N2H4* on CO-precovered Mo(110), 7.1 CO nm⁻², slab area 1.12 × 10⁻¹⁴ cm² per cell by rev-vdW-DF2 => shortest bond from adsorbate N to surface Mo 2.27 Å, N-H bond length within the adsorbate 1.03 Å, N-N bond length within the adsorbate 1.47 Å